(111) AlIrZrMg surface [F-43m]
functional: DFT-r2SCAN
remark: may be polar
surface energy σ: 1.9 J/m²

HfTi5Cr6Ge6 [P21/m]
functional: DFT-r2SCAN
bulk modulus B_0: 117 GPa

VNb3N4 [P6_3/mmc]
functional: DFT-r2SCAN
remark: the magnetic order is undecided
largest site-resolved magnetic moment: 1.41 Bohr magnetons
μ_0M: 0.00 T
abs(P(E_F)): 0.00 %

Mg5Se3 [Cmcm]
functional: r²SCAN+rVV10
heat of formation: -1.1 eV per atom

(11-26) Sc3SiB4 surface [P-6m2]
functional: DFT-r2SCAN
work function Φ: 3.2 eV

MgSi2Se5 [C222_1]
functional: r²SCAN+rVV10
theoretical VBM–CBM gap: 2.0 eV

Rh2BaSi2 [I4/mmm]
functional: DFT-r2SCAN
total magnetic moment per atom: 0.0 Bohr magnetons per atom

CuAgF3 [P-1]
functional: r²SCAN+U
volume per atom: 12 Å³/atom

Bi4Zn3Ba3 [Cm]
functional: DFT-r2SCAN
crystallographic density D_x: 7.06 g/cc
energy relative to the most stable decomposition products: 62 meV per atom
cohesive energy: 2.63 eV per atom
electronic density of states at the Fermi level N(E_F): 0.09 per eV per atom

OsTi5BaNaO14 [R3m]
functional: r²SCAN+U
heat of formation: -2.9 eV per atom

MnGa2Si3 [P2]
functional: DFT-r2SCAN
theoretical VBM–CBM gap: 0.0 eV

Bi2FeW [Cm]
functional: r²SCAN+rVV10
crystallographic density D_x: 11.05 g/cc
energy relative to the most stable decomposition products: 79 meV per atom
cohesive energy: 4.52 eV per atom
electronic density of states at the Fermi level N(E_F): 0.33 per eV per atom

Nb2Ti7Mn2N9 [I4/mmm], double counting: following, bands: pbesol, kelvin: 600
functional: PBEsol+DMFT at 600 K
DMFT magnetic-ion character of the band-edge states (lesser of the two edge values, 0 if there is no gap or a broad band defines it): 0.00 %

orthorhombic FeLaO3
functional: DFT-HSE06
theoretical lowest direct bandgap: 3.66 eV

MgCrC2O6 [P2_1/c]
functional: r²SCAN+U+rVV10
energy relative to the most stable decomposition products: 74 meV per atom

ordered GeTe0.5S0.5 [Pmc2_1]
functional: r²SCAN+rVV10
total magnetic moment per atom: 0.0 Bohr magnetons per atom